First-principles data

1. RbLuO2 (space group R-3m): r²SCAN+rVV10 E_f -3.02 eV/atom
2. Tl2CrTiCl6 (space group C2): r2SCAN meta-GGA E_f -1.46 eV/atom
3. Ru2Rh3 (space group P-3m1): r2SCAN meta-GGA E_f 0.00 eV/atom
4. Hf3Zr2Sb3 (space group P6_3/mcm): r²SCAN+rVV10 E_f -0.61 eV/atom
5. vanadium(II) oxide (space group C2/m): r²SCAN+U E_f -2.10 eV/atom; vs expt.: VO (Fm-3m): formation enthalpy = -100 kcal/mol (298 K)
6. NaCr2O4 (space group Fd-3m): r2SCAN meta-GGA E_f -2.19 eV/atom
7. Li2NiP2 (space group P2_1/c): r²SCAN+rVV10 E_f -0.69 eV/atom
8. K2MnTiBr6 (space group Pmc2_1): r²SCAN+U+rVV10 E_f -1.60 eV/atom
9. Ce2UO6 (space group Immm): r²SCAN+U E_f -3.77 eV/atom
10. NiMnTe (space group F-43m): GGA-PBE E_f -0.09 eV/atom
11. NaLi2WO3F3 (space group P21/m): r²SCAN+rVV10 E_f -2.78 eV/atom
12. Hf2SiO6 (space group P-1), treated as non-magnetic: GGA-PBE E_f -3.15 eV/atom
13. Li2TiS3 (space group C2/m): r²SCAN+rVV10 E_f -1.57 eV/atom
14. RbHgClF2 (space group C2/m): r²SCAN+rVV10 E_f -1.91 eV/atom
15. Ra2PbSn2S5 (space group P-1): r²SCAN+rVV10 E_f -1.29 eV/atom
16. La2SbO2 (space group Cmce): GGA-PBE E_f -2.71 eV/atom